Calculated properties

orthorhombic Sn2SbSe4 (Fdd2), (1 0 0) surface, 6.9 Å film / r2SCAN / nearest-neighbor distance averaged over all atoms 2.647 angstrom / distance between the top and bottom atomic planes of the slab 6.046 angstrom / smallest interatomic separation 2.605 angstrom